Simulation summary

## Ta3W2Mo2P7 (space group P3m1), Ti substituting for W (site 1 of 2), 1 in 6
mBEEF results
remark: doubtful: it includes the strain energy of another functional's geometry
energy of substitution: -1.9 eV

## TaCo4Ag (space group F-43m), Au substituting for Ag, 1 in 4
PBEsol+DMFT results
largest lasting magnetic moment of any d shell in the paramagnetic regime: 0.435 Bohr magnetons
largest instantaneous d-shell magnetic moment: 1.491 Bohr magnetons

## Ta₂TiHfGe₂ (space group I4mm)
PET-OMat-S (machine-learned potential) results
bulk elastic modulus: 149 GPa

## delafossite AgYbO₂, neutral point defect Va_Yb, 28-atom supercell, referenced to the pure elements
MACE-MPA-0 (machine-learned potential) results
ΔE_f: 9.9 eV

## CuScMg₂ (space group C2/m), point defect Cd_Mg (12-fold site), substituted fraction x = 1/16
r²SCAN+D3(BJ) results
electronic density of states near the Fermi level (within about 0.4 eV): 0.630 states/eV per atom

## Cd₅STe₄ (space group Cm), neutral point defect Va_Cd (site 3 of 5), supercell size: 30 atoms
GGA-PBEsol results
remark: doubtful
total spin moment m_s of the cell: 0.113 Bohr magnetons
maximum site-projected spin moment: 0.019 Bohr magnetons

## 1T-HfSe2 (space group P-3m1)
LAK results
calculated electronic band gap: 1.0 eV
lab value: band gap = 1.13 eV

## Sr4AuZn3 (space group Pmm2), neutral Xe interstitial, 32-atom cell
r²SCAN+SOC results
electronic density of states near the Fermi level (within about 0.4 eV): 0.720 states/eV per atom

## AlRh₂Ti (space group I4/mmm), neutral point defect Va_Ti, 32-atom supercell, referenced to the pure elements
GGA-PBEsol results
ΔE_f: 3.0 eV

## Ga₂Pd₂GdSi (space group Cmmm)
GGA-PBEsol results
formation energy per atom: -0.8 eV atom⁻¹

## AlIn₃Y₁₂ (space group P4/mmm), point defect Sn_In (site 2 of 2), substituted fraction x = 1/6
r²SCAN+rVV10 results
energy of substitution: -0.5 eV

## InAl4N5 (space group I-4), (100) surface, 10.6 Å film
r²SCAN+SOC results
surface formation energy: 3.6 J m-2

## bixbyite In₂O₃, point defect Te_In (site 1 of 2), substituted fraction x = 1/16
HSE results
calculated largest energy gap near the Fermi level: 1.691 eV
calculated HOMO-LUMO energy gap ΔE_HL: 0.000 eV
lab value: undoped In2O3 (Ia-3): band gap = 2.7 eV

## VTa₅CN₅ (space group P3m1), point defect Sn_V, substituted fraction x = 1/4
HSE results
electronic density of states near the Fermi level (within about 0.4 eV): 0.258 states/eV per atom

## V₂Ta (space group P6₃/mmc), (101̄0) surface plane, 13.1 Å thick film
r²SCAN results
surface formation energy: 3.0 J m-2

## SnAg₂Au₉ (space group P4/mmm), neutral point defect Va_Ag, supercell size: 24 atoms
HSE results
electronic density of states near the Fermi level (within about 0.4 eV): 0.288 states/eV per atom